Task: estimate the PET-MAD-S 1.6 (machine-learned potential) result for a neutral interstitial nitrogen atom (N$_{i}$) in SrAg$_{3}$Al$_{2}$ in Cmcm, no. 63 (24-atom host supercell, chemical potentials taken from the elemental phases).
Answer: E$_{form}$ -0.49 eV

Task: estimate the LDA result for neutral Auᵢ in RbK₃Au₂P₂ in Pm, no. 6 (32 atoms per supercell, pure elements as reference) (remark: doubtful: it includes the strain energy of another functional's geometry).
Answer: E$_{form}$ 1.07 eV

Q: What does r²SCAN give for a neutral Se vacancy (site 1 of 3) in PtPdTeSe3 in Pc (24-atom cell, from the pure elements) (remark: doubtful: it includes the strain energy of another functional's geometry)?
A: The E$_{form}$ is 2.10 eV.

Q: What does SevenNet-0 (machine-learned potential) give for a neutral Ge vacancy in NaGaGeO4 in I-4 (35-atom cell, from the pure elements)?
A: The E$_{form}$ is 11.88 eV.

Q: What does r²SCAN give for neutral nickel on the sulfur site (NiS) (next to 3 Co and 1 Ni) in Co$_{5}$NiS$_{8}$ in I$\bar{4}$m2, no. 119 (28-atom host supercell, chemical potentials taken from the elemental phases)?
A: The E$_{form}$ is 3.49 eV.

Q: What does HSE06 give for a neutral Zr vacancy (6-fold site) in Zr4AuN3 in P63/mmc (48-atom cell, from the pure elements) (remark: doubtful: it includes the strain energy of another functional's geometry)?
A: The E$_{form}$ is 3.80 eV.

Q: What does PET-OMAD-S (machine-learned potential) give for a neutral missing silicon atom (VSi) in Pt$_{5}$AgSi in P4/mmm, no. 123 (28-atom host supercell, chemical potentials taken from the elemental phases)?
A: The E$_{form}$ is 3.90 eV.

Task: estimate the LDA result for a neutral interstitial hydrogen atom (H$_{i}$) in Mn$_{6}$CN$_{2}$ in P$\bar{3}$1m, no. 162 (27-atom host supercell, chemical potentials taken from the elemental phases) (remark: doubtful: it includes the strain energy of another functional's geometry).
Answer: E$_{form}$ -0.35 eV